monoclinic Fr<sub>3</sub>BAs<sub>2</sub> (space group C2/c) by r²SCAN+rVV10 => mean Bader charge on francium atoms 0.73 e, mean Bader charge on boron atoms -0.27 e, mean Bader charge on arsenic atoms -0.97 e
trigonal MgPuBr<sub>6</sub> (space group P-31m) by r²SCAN+rVV10 => atomic volume 32.6 Å³ per atom